Simulation summary

We ran DFT-r2SCAN on an In atom (bonded to 5 O; to 6 O without the defect; 3.95 Å from the defect) at an O vacancy (charge 0; the missing O was bonded to 2 In and 1 Ga; nearest metals Ga at 1.1 Å, In at 2.0 Å, In at 3.0 Å, Zn at 3.2 Å and In at 3.6 Å) in a-InGaZnO₄ model prepared by cooling at 270 K/ps (remark: such values missed their lab check, which had only other elements; a learned potential made the glass; includes a lasting rearrangement of the glass) and found that its ¹¹⁵In NQCC (C_Q) is -332 MHz and its EFG asymmetry parameter η is 0.28.
We ran r2SCAN with semicore states on an In atom (bonded to 6 O at 2.12 to 2.32 Å) in a-InGaO (In:Ga = 3:1) (defect-free, quenched sample 2) (remark: such values missed their lab check, which had only other elements; a learned potential made the glass) and found that its ¹¹⁵In NQCC (C_Q) is -202 MHz.
We ran DFT-r2SCAN on an In atom (bonded to 5 O; 2.66 Å from the defect) at interstitial H (charge -1; as a hydroxyl; nearest metals In at 2.5 Å, In at 2.7 Å, Zn at 2.7 Å, In at 2.8 Å and Ga at 3.0 Å) in amorphous In-Ga-Zn oxide (In:Ga:Zn = 2:1:1) (remark: such values missed their lab check, which had only other elements; a learned potential made the glass; metals trap two of the electrons, and in HSE06 such forms are almost never as stable as charge +1; includes a lasting rearrangement of the glass; the sign means little, as η is near 1) and found that its ¹¹⁵In NQCC (C_Q) is 188 MHz and its EFG asymmetry parameter η is 0.91.
When an In atom (bonded to 6 O; 3.27 Å from the defect) at interstitial H (charge -1; as H on metal; nearest metals In at 1.8 Å, In at 1.9 Å, Zn at 3.1 Å, In at 3.3 Å and Ga at 3.3 Å) in a-InGaZnO (In:Ga:Zn = 4:1:1) is calculated with LAK on r2SCAN geometries (remark: such values missed their lab check, which had only other elements; a learned potential made the glass; usually not the lowest form at this charge), the ¹¹⁵In NQCC (C_Q) is -115 MHz.
When an In atom (bonded to 5 O; to 6 O without the defect; 2.59 Å from the defect) at an O vacancy holding two H (charge +2; as one H on metal and a hydroxyl; the missing O was bonded to 4 In; nearest metals In at 2.0 Å, In at 2.1 Å, In at 2.4 Å, In at 2.6 Å and In at 3.5 Å) in a-InZnO (In:Zn = 1:1) is calculated with HSE06 on r2SCAN geometries (remark: such values missed their lab check, which had only other elements; a learned potential made the glass; the sign means little, as η is near 1), the ¹¹⁵In NQCC (C_Q) is -183 MHz.
We ran DFT-r2SCAN on an In atom (bonded to 7 O; 2.36 Å from the defect) at interstitial H (charge -1; as a hydroxyl; nearest metals In at 2.4 Å, In at 2.5 Å, In at 2.9 Å, Ga at 2.9 Å and Ga at 3.3 Å) in a-InGaZnO (In:Ga:Zn = 3:1:1) (remark: such values missed their lab check, which had only other elements; a learned potential made the glass; metals trap two of the electrons, and in HSE06 such forms are almost never as stable as charge +1; the sign means little, as η is near 1) and found that its ¹¹⁵In NQCC (C_Q) is -264 MHz and its EFG asymmetry parameter η is 0.93.
We ran LAK on r2SCAN geometries on an In atom (with a share of the trapped electrons; neighbours O at 2.12, 2.17, 2.26 and 2.37 Å; nearest metal In at 2.77 Å; 2.68 Å from the defect) at interstitial H (charge -1; as a hydroxyl; nearest metals Ga at 2.3 Å, Ga at 2.5 Å, In at 2.7 Å, Ga at 2.9 Å and In at 3.1 Å) in a-InGaO (In:Ga = 1:2) (remark: such values missed their lab check, which had only other elements; a learned potential made the glass; metals trap two of the electrons, and in HSE06 such forms are almost never as stable as charge +1) and found that its ¹¹⁵In NQCC (C_Q) is 267 MHz and its EFG asymmetry parameter η is 0.57.
We ran r2SCAN with semicore states on an In atom (bonded to 5 O at 2.05 to 2.46 Å) in amorphous In-Ga-Zn oxide (In:Ga:Zn = 5:1:3) (defect-free, quenched sample 3) (remark: such values missed their lab check, which had only other elements; a learned potential made the glass) and found that its ¹¹⁵In NQCC (C_Q) is 243 MHz.
When an In atom (bonded to 6 O; 3.98 Å from the defect) at interstitial H (charge -1; as H on metal; nearest metals In at 1.9 Å, In at 1.9 Å, In at 2.4 Å, Zn at 2.7 Å and In at 3.0 Å) in a-InGaZnO (In:Ga:Zn = 10:1:1) is calculated with HSE06 on r2SCAN geometries (remark: such values missed their lab check, which had only other elements; a learned potential made the glass; usually not the lowest form at this charge; the sign means little, as η is near 1), the ¹¹⁵In NQCC (C_Q) is -119 MHz.
We ran HSE06 on r2SCAN geometries on an In atom (bonded to 6 O; 3.63 Å from the defect) at an O vacancy (charge 0; the missing O was bonded to 3 In; nearest metals In at 1.3 Å, In at 1.9 Å, In at 2.6 Å, In at 3.6 Å and Zn at 3.8 Å) in a-InGaZnO (In:Ga:Zn = 3:1:2) (remark: such values missed their lab check, which had only other elements; a learned potential made the glass) and found that its ¹¹⁵In NQCC (C_Q) is -228 MHz.
When an In atom (bonded to 5 O; to 6 O without the defect; 2.39 Å from the defect) at an O vacancy (charge 0; the missing O was bonded to 2 In and 2 Zn; nearest metals Zn at 1.6 Å, In at 1.7 Å, In at 2.4 Å, Zn at 2.4 Å and Zn at 3.7 Å) in amorphous In-Ga-Zn oxide (In:Ga:Zn = 2:1:3) is calculated with DFT-r2SCAN (remark: such values missed their lab check, which had only other elements; a learned potential made the glass), the ¹¹⁵In NQCC (C_Q) is -139 MHz and the EFG asymmetry parameter η is 0.35.
When an In atom (bonded to 5 O at 2.06 to 2.34 Å) in a-InGaZnO (In:Ga:Zn = 1:1:2) (defect-free, quenched sample 5) is calculated with r2SCAN with semicore states (remark: such values missed their lab check, which had only other elements; a learned potential made the glass), the ¹¹⁵In NQCC (C_Q) is -191 MHz.
We ran LAK on r2SCAN geometries on an In atom (bonded to 5 O; 3.51 Å from the defect) at interstitial H (charge +1; as a hydroxyl; nearest metals Ga at 2.4 Å, Zn at 2.8 Å, In at 2.8 Å, In at 3.4 Å and In at 3.5 Å) in a-InGaZnO (In:Ga:Zn = 2:3:1) (remark: such values missed their lab check, which had only other elements; a learned potential made the glass) and found that its ¹¹⁵In NQCC (C_Q) is -152 MHz.
When an In atom (bonded to 5 O; to 6 O without the defect; 2.30 Å from the defect) at an O vacancy (charge +2; the missing O was bonded to 4 In; nearest metals In at 2.3 Å, In at 2.3 Å, In at 2.6 Å, In at 2.6 Å and In at 3.3 Å) in a-InGaZnO (In:Ga:Zn = 4:2:3) is calculated with DFT-r2SCAN (remark: such values missed their lab check, which had only other elements; a learned potential made the glass), the ¹¹⁵In NQCC (C_Q) is -206 MHz and the EFG asymmetry parameter η is 0.64.
When an In atom (bonded to 6 O at 2.05 to 2.40 Å) in amorphous In2O3 (defect-free, quenched sample 1) is calculated with HSE06 on r2SCAN geometries (remark: such values missed their lab check, which had only other elements; a learned potential made the glass), the ¹¹⁵In NQCC (C_Q) is -191 MHz.
When an In atom (bonded to 6 O; 3.11 Å from the defect) at interstitial H (charge +1; as a hydroxyl; nearest metals Zn at 2.4 Å, Zn at 2.5 Å, In at 2.8 Å, Ga at 3.0 Å and In at 3.1 Å) in a-InGaZnO (In:Ga:Zn = 2:1:2) is calculated with LAK on r2SCAN geometries (remark: such values missed their lab check, which had only other elements; a learned potential made the glass), the ¹¹⁵In NQCC (C_Q) is 95 MHz.